Crystal; Space group; Theory; Remark; Shortest interatomic distance involving Nb [Å]
scandium niobate; C2/m, #12; r²SCAN; doubtful: two programs disagree under PBEsol; 1.807